ordered Ga2.5Al0.5NAs2 in Cm, monoclinic, C_{N} center (site 1 of 2), substitution level 1/6 by GGA-PBEsol (remark: doubtful: it relaxed to a cell whose proportions differ from the given one's by over 8%) => energy of substitution 1.63 eV
WPt14Pd in P4/mmm, tetragonal, neutral V_{Pt} center (site 5 of 5), calculated in a cell of 32 atoms by HSE06 hybrid DFT => density of states N(E) averaged over approximately E_F ± 0.4 eV 0.831 states/eV per atom
Rh2Ga2Ge in P-3m1, neutral H interstitial, 30-atom cell by PBEsol+DMFT => maximum long-time d-shell magnetic moment in the paramagnetic phase 0.049 Bohr magnetons, maximum short-time (τ = 0) d-shell moment 1.168 Bohr magnetons
VRh in P4/mmm, Hf substituting for V, 1 in 16 by GGA-PBEsol => cell parameter a 2.720 Å, c 3.627 Å, ⟨d_NN⟩ (dopant site, 12-fold coordination) 2.763 Å, volumetric strain based on volume per atom 1.753 %
ordered CdSe0.4Te0.6 in Imm2, orthorhombic, neutral V_{Te} center (site 2 of 2), calculated in a cell of 30 atoms by GGA-PBEsol => calculated widest band gap in the vicinity of the Fermi level 1.067 eV, calculated ε(lowest unoccupied) − ε(highest occupied) 1.067 eV; vs observed: undoped CdSe0.4Te0.6 (alloy): band gap = 1.32 eV (minimum of gap versus composition)
monoclinic arsenic(III) telluride by MS1 => calculated widest band gap in the vicinity of the Fermi level 0.509 eV, calculated ε(lowest unoccupied) − ε(highest occupied) 0.509 eV; vs observed: band gap = 1.0 eV (monoclinic, 0 K)
W2CoNi in C2/m, (010) surface, 8.3 Å film by DFT-LDA => vacuum work function 3.98 eV
ordered PtSe1.5Te0.5 in P21/m, monoclinic, nanosheet, 2-layer-thick film by DFT-LDA => density of states N(E) averaged over approximately E_F ± 0.2 eV 0.276 states/eV per atom
MnRhBi3 in C2/m, monoclinic, Re_{Mn} center (10-fold site), substitution level 1/6 by GGA-PBEsol => energy of substitution 1.65 eV
CuAlSnSe4 in I-4, tetragonal, S_{Se} center, substitution level 1/20 by HSE06 hybrid DFT => cell parameter a 5.650 Å, c 11.08 Å, ⟨d_NN⟩ (dopant site, 3-fold coordination) 2.349 Å, volumetric strain based on volume per atom -0.630 %
Mg2Pd5P2 in P4/mmm, tetragonal, Ag_{Pd} center (14-fold site), substitution level 1/20 by HSE06 hybrid DFT => energy of substitution 0.92 eV
KRhSe2 in R3m, rhombohedral, (11-20) face, film thickness 3.8 Å by mBEEF (remark: doubtful) => vacuum work function 3.87 eV